Simulation summary

We ran DFT (PBEsol) on Pt₅Al₃ (Pbam) and found that its computed energy gap is 0.00 eV.
When C₄H₁₂I₄N₂ (P1̄) (at 8 GPa) is calculated with DD-RSH-CAM, the computed energy gap is 2.68 eV.
We ran hybrid DFT (HSE06) on Nb2Co2SiGe (P-4m2) (+2.4% uniaxial strain along [001]) and found that its computed energy gap is 1.61 eV.
We ran hybrid DFT (HSE06) on rock-salt GaAs (on the lattice of GaP) and found that its computed energy gap is 0.00 eV. Experimentally, unstrained GaAs (cubic, F-43m) has a band gap of 1.42 eV (direct).